{"compound": "amorphous Si3N4 with 4.3 NH2 and 4.3 NH per nm², carrying the product of Mo(C6H6)2 → Mo(C6H6)* + C6H6", "system": "reaction Mo(C6H6)* + H2 → MoH(C6H6·H)*, 1.16 nm² supercell, gas pressure 10 Pa", "method": "transition-state theory on HSE06-D3(BJ)//r2SCAN+rVV10", "remark": "not checked against measurements; a lower path may exist; includes a rearrangement of the surface; its edge-sharing tetrahedra may be unusually reactive; its electronic state is in doubt; one patch of a glass that a learned potential made; the adsorbed molecule has a nearly broken bond; the precursor's own reaction is doubtful; the product can fall back, so it assumes a further step that takes 1 s; the slab has a lower form; with estimated vibrations", "log10 of the net rate per site in s⁻¹, ignoring competing reactions (150 °C)": -12.2, "log10 of the net rate per site in s⁻¹, ignoring competing reactions (250 °C)": -11.8, "log10 of the net rate per site in s⁻¹, ignoring competing reactions (350 °C)": -11.6, "log10 of the net rate per site in s⁻¹, ignoring competing reactions (450 °C)": -11.4}